First-principles data

1. amorphous ternary oxide containing indium and gallium in a mole ratio of 1 to 5, O atom (bonded to 3 Ga; 3.40 Å from the defect) at interstitial H (charge -1; as a hydroxyl; nearest metals Ga at 2.6 Å, Ga at 2.6 Å, Ga at 2.7 Å, Ga at 2.8 Å and Ga at 2.8 Å): r²SCAN (remark: such values missed their lab check; a learned potential made the glass; metals trap two of the electrons, and in HSE06 such forms are almost never as stable as charge +1; includes a lasting rearrangement of the glass) C_Q(¹⁷O) 4.55 MHz, quadrupole asymmetry parameter η 0.30
2. amorphous In-Ga-Zn oxide (In:Ga:Zn = 1:1:2), O atom (bonded to 1 In, 1 Ga and 2 Zn at 1.87 to 2.25 Å), defect-free, quenched sample 6: HSE06 on r²SCAN geometries (remark: such values missed their lab check; a learned potential made the glass) C_Q(¹⁷O) -2.94 MHz
3. amorphous 4:2:3 indium-gallium-zinc oxide, O atom (bonded to 2 In and 1 Zn at 1.93 to 2.12 Å), defect-free, quenched sample 4: LAK on r²SCAN geometries (remark: such values missed their lab check; a learned potential made the glass; the sign means little, as η is near 1) C_Q(¹⁷O) 3.11 MHz
4. amorphous ternary oxide containing indium and zinc in a mole ratio of 2 to 1, O atom (bonded to 3 In; 3.13 Å from the defect) at an O vacancy holding one H (charge -1; as H on metal; the missing O was bonded to 3 In; nearest metals In at 1.5 Å, In at 2.1 Å, In at 2.4 Å, Zn at 2.4 Å and In at 3.6 Å): LAK on r²SCAN geometries (remark: such values missed their lab check; a learned potential made the glass; it may ionize in a larger cell; metals trap two of the electrons, and in HSE06 such forms are almost never as stable as charge +1; includes a lasting rearrangement of the glass) C_Q(¹⁷O) -4.58 MHz